Simulation summary

Mg5Zn3O8 (space group P-1), neutral oxygen vacancy (VO) (site 3 of 4), 32-atom cell, from the pure elements; SevenNet-0 (machine-learned potential); defect formation energy: 5.27 eV